Computed values

| Compound | Symmetry | System | Method | Remark | Result |
|---|---|---|---|---|---|
| In2Al2PBi3 | P-4m2, #115 | - | DFT (PBEsol) | - | bulk elastic modulus 45 GPa |
| Hf3S2Se2Te2 | P3m1, #156 | biaxially strained by -0.75% in the (0001) plane | DFT-LDA | - | DOS within ~0.2 eV of EF 0.234 states/eV per atom |
| YHOSe | P21/m, #11 | - | r²SCAN+D3(BJ) | without LO-TO splitting | highest-frequency Γ mode without LO–TO splitting 3638 cm-1 |
| Zr3HfCN3 | P4mm, #99 | - | HISS | - | theoretical E_gap 0.00 eV |
| Ru2Rh4In5Ga | I4mm, #107 | under uniaxial strain of +3% in the [110] direction | PET-MAD-S 1.6 (machine-learned potential) | - | strain energy per atom 5.749 meV/atom; σ (uniaxial, tension positive) 3.709 GPa |
| Mg2BeHgZn2Te6 | C2, #5 | [100], [010] shear strain component = +4.5% | r2SCAN meta-GGA | - | static dielectric constant 10.7 |
| BaAg2Sn2 | I4/mmm | +1.5% biaxial strain in the (100) plane, other dimensions held | HSE06 hybrid DFT | - | theoretical E_gap 0.00 eV |
| Nb2Mo4IrPt | Pm, #6 | - | HSE06 hybrid DFT | - | theoretical E_gap 0.00 eV |